NbN (Fm-3m), in shear on (111) along [1-10], other stresses relaxed by r2SCAN (remark: in r2SCAN the structure is unstable, or nearly so, even before it's strained) => distance between the Nb-N neighbours that the load stretches most (at 10.5% shear strain) 2.262 Å